DFT results

compound, space group, method, result
La₂Ni₃CuAs₄, "P4̄m2, tetragonal", r2SCAN, La 5d partial density of states at the Fermi level per eV per La atom 0.25; La 4f partial density of states at the Fermi level per eV per La atom 0.080; Ni 3d partial density of states at the Fermi level per eV per Ni atom 0.45; Cu 3d partial density of states at the Fermi level per eV per Cu atom 0.10; As 4s partial density of states at the Fermi level per eV per As atom 0.020; As 4p partial density of states at the Fermi level per eV per As atom 0.23
ThU₈O₁₈, "P1̄, triclinic", r2SCAN+U, principal EFG component Vzz at the Th site 11.9 ×10²¹ V/m²; EFG asymmetry (Th) 0.66; magnitude of e²qQ/h at the Th site 897 MHz; highest Th NQR frequency 251 MHz
Cs₂PaS₃, "Cmcm, orthorhombic", r2SCAN+rVV10, calculated bandgap 0.50 eV
KSrVO₄, "P2₁2₁2₁, orthorhombic", r2SCAN, E(VB) − E(VB−1) 0.00 eV